First-principles data

| compound | space group | theory | shear modulus [GPa] | Young's modulus [GPa] | Poisson ratio | density [g/cm³] | hydrostatic bulk modulus [GPa] | universal anisotropy index |
|---|---|---|---|---|---|---|---|---|
| Fe5Pt3 | Cmmm | r²SCAN | 52.4 | 145 | 0.38 | 13.2 | 201 | 2.0 |